DFT results

Calculations on Ba₅Hf₂N₆ (space group P-1) with r2SCAN yield an effective mass of electrons of 0.59 m_0.